Computed values

Within RS-DDH, a neutral O interstitial (O_{i}) in GaAl3N3P [Cm, #8] (supercell size: 32 atoms) is found to have a theoretical largest energy gap near the Fermi level of 1.086 eV and a theoretical ε(lowest unoccupied) − ε(highest occupied) of 1.086 eV. The (11-20) surface of SrAlSiH [P3m1] (4.2 Å film) was studied in MACE-MPA-0 (machine-learned potential), where its specific surface energy equals 0.91 J/m^2. Within HSE06, the (010) surface of Y6PdCu5 [Cmmm] (21.8 Å film) (remark: doubtful: it includes the strain energy of another functional's geometry) is found to have a specific surface energy of 1.14 J/m^2. The (110) surface of Fe5Pt4Pd [P4/mmm, #123] (5.7-Å-thick slab) was studied in r2SCAN, where its electronic DOS in a window of about ±0.2 eV centered on the Fermi energy equals 0.720 states/eV per atom, its spin polarization around the Fermi energy equals -62.88 % and its maximum atom-resolved spin moment equals 3.512 Bohr magnetons. Within HSE06, a neutral Li interstitial (Li_{i}) in RbLuO2 [P63/mmc, #194] (32-atom supercell, referenced to the pure elements) (remark: doubtful: it includes the strain energy of another functional's geometry) is found to have a defect formation enthalpy ΔH_f of 2.81 eV. Within HISS, the (10-10) surface of ScPdP [P-62m, #189] (11.3-Å-thick slab) is found to have a work function φ of 2.65 eV. Within HSE06, a Sc dopant on a vanadium site (Sc_{V}) in B2 VRu [Pm-3m, #221] (substituted fraction x = 1/16) (remark: doubtful: it includes the strain energy of another functional's geometry) is found to have a substitutional energy of -1.20 eV. Within r2SCAN, the (11-20) surface of TlCdSbCl6 [P312, #149] (6.8-Å-thick slab) is found to have a mean nearest-neighbour distance of 2.513 Å, a separation of the film's two opposite outermost atomic planes of 5.991 Å and a minimum interatomic distance of 2.406 Å. Within rev-vdW-DF2, NbMo3S2Se6 [P-6m2] is found to have an electronic DOS in a window of about ±0.4 eV centered on the Fermi energy of 0.208 states/eV per atom. GeSi7 [C2/m, #12] was studied in LDA, where its electronic DOS in a window of about ±0.4 eV centered on the Fermi energy equals 0.459 states/eV per atom. The (100) surface of Sn2Te5 [C2/m, #12] (11.7-Å-thick slab) was studied in PBEsol, where its specific surface energy equals 0.13 J/m^2. Within r2SCAN, a neutral S vacancy (site 6 of 6) in Cd4Hg3S6Se [R3m] (42-atom cell, from the pure elements) is found to have a defect formation enthalpy ΔH_f of 2.08 eV. Within PBEsol, a neutral Li interstitial (Li_{i}) in In6GaSb7 [P1, #1] (supercell size: 28 atoms) is found to have a largest atomic shift in the host crystal of 0.078 Å. Within r2SCAN, an In dopant on a Sn site (InSn) (6-fold site) in Sn4SbP2 [R-3m, #166] (substituted fraction x = 1/16) (remark: doubtful) is found to have an electronic DOS in a window of about ±0.4 eV centered on the Fermi energy of 0.345 states/eV per atom. TiTaMo4 [Cmmm, #65] was studied in PBEsol, where its electronic DOS in a window of about ±0.4 eV centered on the Fermi energy equals 0.634 states/eV per atom. Within r2SCAN+D3(BJ)-ATM, the neutral Y vacancy (VY) in YZnRhGe2 [I-4m2, #119] (supercell size: 25 atoms) is found to have an electronic DOS in a window of about ±0.4 eV centered on the Fermi energy of 0.483 states/eV per atom.